When rhombohedral La₂MgMnO₆ (space group R-3) is calculated with r2SCAN+U, the highest magnetic moment on any atom is 2.57 Bohr magnetons, the magnetisation μ0M is 0.00 T and the lowest energy among non-FM spin configurations, referenced to FM is -4 meV per magnetic atom.
When tetragonal BaNb₇O₉ (space group P4/mmm) is calculated with DFT-r2SCAN, the elongation of the Wulff shape is 1, the flatness of the Wulff polyhedron is 1.36, the largest {hkl} Wulff area fraction is 52 %, the mean surface energy of the equilibrium morphology is 1.382 J/m^2 and the E_f of a 5 nm nanoparticle is -2.354 eV per atom.
Experimentally, CdO (Fm-3m) has a mean surface energy of 0.5 J/m² (rough surface enthalpy from heat of dissolution of powder, heat of solution calorimetry). We ran DFT-r2SCAN on the (1 0 0) surface plane of cubic CdO (cadmium(II) oxide) (space group Fm-3m) and found that its surface energy per unit area is 0.77 J/m^2.
When LaCoSn2 (space group P4/nmm) is calculated with r2SCAN+rVV10, the magnetic moment per atom is 0.00 μB/atom.
We ran DFT-r2SCAN on rhombohedral PbBiNi₂O₆ (space group R3) and found that its incompressibility is 136 GPa.
We ran r2SCANh on monoclinic Sr₄MnSn₅O₁₆ (space group C2/m) (remark: the magnetic order is undecided) and found that its magnetic moment per atom is 0.12 μB/atom.
We ran HSEsol on AgZn2O(BO3) (space group P21/c) and found that its theoretical band gap Eg is 2.61 eV.
When orthorhombic Tl₂CrO₄ (thallous chromate) (space group Pnma) is calculated with r2SCAN+rVV10, the incompressibility is 34 GPa.
When rhombohedral CsDyS₂ (space group R-3m) is calculated with optB86b-vdW, the volume is 28.4 Å^3/atom.
We ran r2SCAN+rVV10 on Sc2Ti2O7 (space group Fd-3m) and found that its magnetic moment per atom is 0.00 μB/atom.
We ran r2SCAN+rVV10 on the (1 1 1) surface plane of A15 Mo₃Pt (space group Pm-3n) and found that its surface energy per unit area is 3.28 J/m^2.
We ran RPBE on the (1 1 2) surface plane of orthorhombic Ca₂AgAu₂ (space group Immm) and found that its Ead of H using RPBE is -0.03 eV.
When the (1 1 0) surface plane of CaCl2-type platinum(IV) oxide is calculated with r2SCAN+U+rVV10, the surface energy per unit area is 1.77 J/m^2.
When triclinic MnTaO₄ (space group P-1) is calculated with r2SCANh, the volume is 10.9 Å^3/atom.
We ran DFT-r2SCAN on tetragonal ZrNi₂Ge₃ (space group I4/mmm) and found that its ρ is 7.72 g/cm³, its formation energy with respect to competing phases is 36 meV per atom, its atomization energy per atom is 4.93 eV per atom and its N(EF) is 0.31 per eV per atom.
We ran DFT-r2SCAN on HfTa7Nb8C16 (space group P-1) and found that its ρ is 10.97 g/cm³, its formation energy with respect to competing phases is 16 meV per atom, its atomization energy per atom is 8.05 eV per atom and its N(EF) is 0.31 per eV per atom.
We ran the study of a defect in HSE06 (with r2SCAN's lattice and size correction) on the point defect W_La in orthorhombic LaScSe₃ (space group Pnma) and found that its donor level below the CBM (HSE06) is 0.53 eV and its depth of the deepest CTL from the closest band edge (HSE06 hybrid functional) is 0.04 eV.
We ran DFT (LDA) on the (5 1 0) surface plane of monoclinic Hf₅N₂ (space group C2/c) and found that its surface energy per unit area is 2.27 J/m^2.
We ran r2SCAN+U on monoclinic Ca₈ZnBeFe₆Si₁₆O₄₈ (space group C2) (remark: the magnetic order is undecided) and found that its highest magnetic moment on any atom is 3.49 Bohr magnetons, its magnetisation μ0M is 0.10 T and its lowest energy among non-FM spin configurations, referenced to FM is -1 meV per magnetic atom.
We ran r2SCAN+rVV10 on monoclinic Gd₅N (space group C2/m) and found that its magnetic moment per atom is 0.00 μB/atom.
When cubic LiMgIrGa (space group F-43m) is calculated with DFT-r2SCAN, the G-modulus is 49 GPa and the elastic modulus (E) is 128 GPa.
We ran r2SCAN+rVV10 on Ag2MgSiS4 (space group I-42m) and found that its minimum site-exchange energy of two unlike atoms is 0.25 eV.
When tetragonal Cu₂MgSnTe₄ (space group I-42m) is calculated with a fit to the RPA's screening (on r2SCAN's bands), the screening wavenumber is 1.14 Å⁻¹.
When the (10-10) surface of Zr4Ti3 (space group P63/m) is calculated with DFT-r2SCAN, the surface energy per unit area is 1.78 J/m^2.